PET-MAD-S 1.6 (machine-learned potential) gives a neutral Li vacancy (site 1 of 2) in Li3In (I4/mmm) (32-atom cell, Li-rich) a formation enthalpy of 1.04 eV. PET-OMat-S (machine-learned potential) predicts that a V_Si× center in β-ZrSi (supercell size: 24 atoms, chemical potential limit: Si-rich) has a formation enthalpy of 2.46 eV. DFT (PBE) gives a V_Ir× center in Ru-Ir compound RuIr (R-3m, no. 166) (supercell size: 32 atoms, chemical potential limit: Ru-rich) a formation enthalpy of 2.60 eV. DFT (LDA) gives a V_Al× center (next to 1 As and 3 P) in ordered AlAs0.5P0.5 (P3m1, no. 156) (32-atom supercell, referenced to the pure elements) a formation enthalpy of 4.80 eV. PET-OMat-S (machine-learned potential) predicts that a V_Sn× center (7-fold site) in Ni3PSn2Cl (R3m, no. 160) (28-atom supercell, referenced to the pure elements) has a formation enthalpy of 1.20 eV. SevenNet-0 (machine-learned potential) predicts that a neutral Cs vacancy in CsCd4As3 (R-3m) (32-atom cell, from the pure elements) has a formation enthalpy of 1.58 eV. DFT (PBEsol) predicts that a Sb_Fe× center in NbFeSb (niobium iron antimonide) (F-43m, no. 216) (24-atom supercell, referenced to the pure elements) has a formation enthalpy of 8.04 eV. DFT (PBE) predicts that a neutral vanadium-on-Nb antisite defect in VTaNbC3 (vanadium tantalum niobium carbide) (P3m1, no. 156) (24-atom supercell, referenced to the pure elements) (remark: doubtful: it includes the strain energy of another functional's geometry) has a formation enthalpy of 0.18 eV. vdW-DF2 predicts that a B_i× center in Ti2HfCN2 (P3m1, no. 156) (24-atom supercell, referenced to the pure elements) (remark: doubtful: it includes the strain energy of another functional's geometry) has a formation enthalpy of 4.34 eV. DFT (PBEsol) predicts that a Ge_Si× center in ordered Ge0.5Si0.5O2 (Cmmm, no. 65) (48-atom supercell, referenced to the pure elements) has a formation enthalpy of 3.13 eV. DFT (r2SCAN) gives a V_Cu× center in delafossite CuGaO2 (28-atom supercell, referenced to the pure elements) a formation enthalpy of 1.20 eV. rev-vdW-DF2 gives a neutral Pt-on-Te antisite (next to 3 Mo) in PtMoTe4 (P-6m2) (24-atom cell, from the pure elements) a formation enthalpy of 2.31 eV. PBE+D3(BJ) gives a Li_i× center in ordered W0.75Mo0.25S2 (Pmm2, no. 25) (24-atom supercell, referenced to the pure elements) a formation enthalpy of -0.51 eV. DFT (r2SCAN) predicts that a V_Pt× center in PtPdTe2Se2 (Pm, no. 6) (24-atom supercell, referenced to the pure elements) (remark: doubtful: it includes the strain energy of another functional's geometry) has a formation enthalpy of 2.12 eV. DFT (PBEsol) predicts that a V_Zn× center in Zn-Al compound ZnAl2 (P-3m1, no. 164) (supercell size: 24 atoms, chemical potential limit: Zn-rich) (remark: doubtful) has a formation enthalpy of 0.53 eV. DFT (LDA) predicts that a V_Si× center (site 6 of 9) in ordered Sn0.1Si0.9 (Cm, no. 8) (supercell size: 30 atoms, chemical potential limit: Si-rich) (remark: doubtful: it includes the strain energy of another functional's geometry) has a formation enthalpy of 3.36 eV. vdW-DF-cx gives a neutral S interstitial in 1T-TiS2 (P-3m1) (under +1.5% of biaxial strain in the (0001) plane, 27-atom cell, S-rich) (remark: doubtful: it includes the strain energy of another functional's geometry) a formation enthalpy of 1.86 eV. DFT (r2SCAN) predicts that a N_i× center in alpha-Fe (32-atom supercell, referenced to the pure elements) (remark: doubtful: it includes the strain energy of another functional's geometry) has a formation enthalpy of 0.37 eV. PET-OMat-S (machine-learned potential) gives a Gd_Y× center in GdYSb2 (gadolinium yttrium antimonide) (R-3m, no. 166) (28-atom supercell, referenced to the pure elements) a formation enthalpy of -0.01 eV. DFT (PBE) gives a V_Se× center in CdHgSeTe (P3m1, no. 156) (36-atom supercell, referenced to the pure elements) (remark: doubtful: it includes the strain energy of another functional's geometry) a formation enthalpy of 0.96 eV. PBE+D3 gives a V_In× center (site 1 of 2) in In2Ga3AlP6 (indium gallium aluminum phosphide) (P1, no. 1) (24-atom supercell, referenced to the pure elements) (remark: doubtful: it includes the strain energy of another functional's geometry) a formation enthalpy of 3.99 eV. DFT (LDA) gives a neutral H interstitial in HfSnGe2O8 (Cmm2) (24-atom cell, from the pure elements) (remark: doubtful: it includes the strain energy of another functional's geometry) a formation enthalpy of 0.43 eV. PW91 predicts that a neutral C-on-Si antisite in HfSiC2 (R3m) (28-atom cell, from the pure elements) (remark: doubtful: it includes the strain energy of another functional's geometry) has a formation enthalpy of 4.92 eV. optB88-vdW predicts that a V_Mg× center (site 2 of 3) in Mg3CdZn2Se6 (magnesium cadmium zinc selenide) (P3m1, no. 156) (36-atom supercell, referenced to the pure elements) (remark: doubtful: it includes the strain energy of another functional's geometry) has a formation enthalpy of 4.84 eV.